- Si6C5Ge (Cm): PBEsol (remark: doubtful) mean density of states in a window of roughly ±0.4 eV centred on E_F 0.106 states/eV per atom
- VSi5C5Sn (Cm): PBEsol mean density of states in a window of roughly ±0.4 eV centred on E_F 0.176 states/eV per atom, DOS spin polarization near E_F -13.87 %, largest local spin magnetic moment μ_spin 0.378 μ_B
- Mo8Se3Te (P3m1): r2SCAN mean density of states in a window of roughly ±0.4 eV centred on E_F 0.697 states/eV per atom
- ZrTi5N6 (C2/m), -1% biaxial strain in the (001) plane: PBE mean density of states in a window of roughly ±0.4 eV centred on E_F 0.416 states/eV per atom, elastic strain energy 3.736 meV atom⁻¹, mean in-plane stress σ_∥ (positive = tensile) -6.106 GPa
- Tl6Sb5Bi (P-4m2), -2% uniaxial strain along [100]: PBE mean density of states in a window of roughly ±0.4 eV centred on E_F 0.224 states/eV per atom, elastic strain energy 1.419 meV atom⁻¹, uniaxial stress (tension positive) -0.569 GPa
- ZrTaC2 (Pmm2): PBE mean density of states in a window of roughly ±0.4 eV centred on E_F 0.271 states/eV per atom
- WMo3Se3Te5 (Pm): PBE+D3(BJ) mean density of states in a window of roughly ±0.4 eV centred on E_F 0.323 states/eV per atom
- MoReS4 (P-3m1): LDA mean density of states in a window of roughly ±0.4 eV centred on E_F 0.460 states/eV per atom
- Mo3ReS4Se4 (P3m1), +2% biaxial strain in the (0001) plane: r2SCAN+rVV10 (remark: doubtful) mean density of states in a window of roughly ±0.4 eV centred on E_F 0.290 states/eV per atom
- La2FeCoO6 (C2/c): PBEsol mean density of states in a window of roughly ±0.4 eV centred on E_F 0.506 states/eV per atom, DOS spin polarization near E_F -55.41 %, largest local spin magnetic moment μ_spin 3.001 μ_B, E − E(P-1 ordering) 13.13 meV atom⁻¹
- Hf2Zr3TaN6 (P3m1): LDA mean density of states in a window of roughly ±0.4 eV centred on E_F 0.290 states/eV per atom
- TaNbCN (C2): PBE mean density of states in a window of roughly ±0.4 eV centred on E_F 0.508 states/eV per atom, E − E(Imm2 ordering) -0.199 meV atom⁻¹
- VMn3O8 (Pmmm), +0.5% biaxial strain in the (010) plane: LDA mean density of states in a window of roughly ±0.4 eV centred on E_F 0.358 states/eV per atom, DOS spin polarization near E_F 4.74 %, largest local spin magnetic moment μ_spin 2.490 μ_B
- HfMoO4 (P21): PBE mean density of states in a window of roughly ±0.4 eV centred on E_F 0.418 states/eV per atom
- LiAlVP3 (Ama2): PBE mean density of states in a window of roughly ±0.4 eV centred on E_F 0.387 states/eV per atom
- delta3-molybdenum mononitride: PBE+D2 mean density of states in a window of roughly ±0.4 eV centred on E_F 0.402 states/eV per atom
- Ba2CaTa3O9 (P4/mmm), on the lattice of Sr2CaTa3O9: PBEsol (remark: doubtful) mean density of states in a window of roughly ±0.4 eV centred on E_F 0.216 states/eV per atom
- HfTi2Nb3N6 (C2/m), +2% uniaxial strain along [001], other dimensions held: PBEsol mean density of states in a window of roughly ±0.4 eV centred on E_F 0.434 states/eV per atom, elastic strain energy 6.456 meV atom⁻¹, uniaxial stress (tension positive) 9.823 GPa
- Fe9PtPd2 (P4/mmm): PBEsol mean density of states in a window of roughly ±0.4 eV centred on E_F 1.156 states/eV per atom, DOS spin polarization near E_F -44.59 %, largest local spin magnetic moment μ_spin 2.668 μ_B
- ZrTi2MoSi8 (C222), -2.4% uniaxial strain along [001]: rev-vdW-DF2 mean density of states in a window of roughly ±0.4 eV centred on E_F 0.357 states/eV per atom
- HfTi7Si8 (Pm), -4.5% biaxial strain in the (001) plane: PBE mean density of states in a window of roughly ±0.4 eV centred on E_F 0.417 states/eV per atom
- Nb2WMoO8 (C2/m): PBE mean density of states in a window of roughly ±0.4 eV centred on E_F 0.454 states/eV per atom, DOS spin polarization near E_F -3.52 %, largest local spin magnetic moment μ_spin 0.496 μ_B
- Zr4Al2CN (P-3m1): PBE mean density of states in a window of roughly ±0.4 eV centred on E_F 0.373 states/eV per atom
- CrN (I4/mmm), -1.5% biaxial strain in the (001) plane: LDA mean density of states in a window of roughly ±0.4 eV centred on E_F 0.789 states/eV per atom, largest local spin magnetic moment μ_spin 2.195 μ_B [expt.: unstrained CrN (phase not stated): ordered moment = 2.36 μB (for Cr, 4.2 K, low-temperature distorted phase, neutron diffraction)]